According to PBE, hexagonal Na2CaCd3 (space group P63/mmc) has a net magnetization of 0.0 μB per atom.